Calculated properties

PBEsol predicts that GeSnO$_3$ (Amm2, #38) has a formation energy of -1.3 eV/atom.
r2SCAN gives Ni$_2$Ge (P6$_3$/mmc, #194) a formation energy of -0.3 eV/atom. When Ni2Ge (Pnma) is measured, the formation enthalpy is -111 kJ/mol, or -0.383 eV/atom.
revPBE predicts that Mg$_4$TiSiO$_8$ (P3m1, #156) has a formation energy of -2.8 eV/atom.
LDA predicts that a sheet of In4Te2SeS (remark: doubtful: it includes the strain energy of another functional's geometry) has a formation energy of -0.3 eV/atom.
PBEsol+D3(BJ) predicts that ordered Na$_{0.5}$Li$_{0.5}$S (P6$_3$/mmc, #194) (remark: doubtful: it includes the strain energy of another functional's geometry) has a formation energy of -1.0 eV/atom.
LDA predicts that Mg$_6$CdZnSe$_8$ (C2/m, #12) has a formation energy of -1.0 eV/atom.
PBEsol gives ordered Ta$_{0.2}$Nb$_{0.8}$C (P$\bar{6}$m2, #187) a formation energy of -0.2 eV/atom.
PBE predicts that TiTaO$_4$ (Cmmm, #65) has a formation energy of -2.9 eV/atom.
SCAN predicts that Pb2TiCrO6 (P4/mmm) (remark: doubtful: it includes the strain energy of another functional's geometry) has a formation energy of -2.2 eV/atom.
r2SCAN gives IrHf$_2$NbO$_8$ (Cmm2, #35) a formation energy of -2.9 eV/atom.
TPSS gives ordered In$_{0.5}$Al$_{1.5}$O$_3$ (R3, #146) (remark: doubtful: it includes the strain energy of another functional's geometry) a formation energy of -2.7 eV/atom.
LDA predicts that wurtzite AlN (remark: doubtful: it includes the strain energy of another functional's geometry) has a formation energy of -1.7 eV/atom. In the lab, it shows a formation enthalpy of -76.1 kcal/mol, or -1.65 eV/atom (298 K, dissociation pressure).
MACE-MPA-0 (machine-learned potential) predicts that PbCd$_5$Se$_6$ (P3m1, #156) has a formation energy of -0.6 eV/atom.
BLYP gives B1-MoN (Fm-3m) a formation energy of -0.2 eV/atom. Experiment gives MoN (phase not stated) a formation enthalpy of -70 kJ/mol.
PBEsol gives Zr$_2$Rh$_4$AlPb (R$\bar{3}$m, #166) a formation energy of -0.7 eV/atom.
LDA gives ordered Zr$_{0.75}$Ti$_{0.25}$Si (Pm, #6) (remark: doubtful: it includes the strain energy of another functional's geometry) a formation energy of -0.9 eV/atom.